Simulation summary

formula & system & functional & remark & energy of the proposed path's top above the adsorbed reactant [eV] \\
\hline
WSi$_{2}$(112) surface reaction WF$_{6}$* → WF$_{5}$* + F* (tetragonal structure, Si-terminated slab, 14.5 at./nm² of preadsorbed F) & surface cell area 1.24 nm² & r2SCAN+rVV10//rev-vdW-DF2 & the same calculation in rev-vdW-DF2 missed its lab check on clean surfaces' barriers; the surface itself rearranges; the layer rearranges into a lower form than its reference; the barrier may be too high, as the path starts above the reactants' lowest state; counts from the reactant's rearranged layer; the top may be too high, as its layer is in a higher form than the reactant's; may include a further rebuilding of the surface; no saddle, and the path may rise further & 1.31 \\
reaction Ti(CH3)2Cp2* → Ti(CH3)Cp2* + CH3* on Si-terminated C54-TiSi2(111) precovered with 2.8 (Cp) per nm² & surface cell area 1.82 nm² & rev-vdW-DF2 & this method missed its lab check on clean surfaces' barriers; no saddle, and the path may rise further & 0.19 \\
decomposition of SiH$_{2}$Cl$_{2}$* to SiHCl$_{2}$* + H* over silicon-terminated TaSi$_{2}$(10$\bar{1}$2) with preadsorbed bromine (7.9 atoms/nm²) & surface cell area 1.53 nm² & optB88-vdW//rev-vdW-DF2 & the same calculation in rev-vdW-DF2 missed its lab check on clean surfaces' barriers; the surface itself rearranges; an adsorbed state may be short-lived; it may split as it lands; the layer has a lower arrangement that the search missed; the layer rearranges into a higher form than its reference, and a lower one may exist; may include a further rebuilding of the surface; the barrier may be far too high, as the top wasn't joined to the reactant; no saddle, as the path falls straight to the products & 1.79 \\
the reaction AlH3(N(CH3)3)* → AlH2(N(CH3)3)* + H* on Al-terminated RuAl(100) precovered with 13.0 F per nm² & 1.07 nm² cell & r2SCAN+rVV10//rev-vdW-DF2 & the same calculation in rev-vdW-DF2 missed its lab check on clean surfaces' barriers; the layer rearranges into a higher form than its reference, and a lower one may exist; an adsorbed state may be short-lived; the surface itself rearranges; no saddle, as the path falls straight to the products; the top lies below the separated reactants or products & -0.07 \\
elementary step *SiH$_{2}$Cl → *SiHCl + *H over Sc/Si-terminated ScSi(010) (lattice parameters ordered c < a < b) & - & rev-vdW-DF2 & this method missed its lab check; the barrier may be far too high, as the top wasn't joined to the reactant; no saddle, as the path falls straight to the products & 0.47 \\
the reaction IrH(PF3)4* → IrH(PF3)3* + PF3* on Ir(111) precovered with 5.6 CO per nm² & 1.61 nm² cell & RPBE//rev-vdW-DF2 & an adsorbed state may be short-lived; no saddle was found on the path; the reactant is unbound in this method, so this means little & 2.81 \\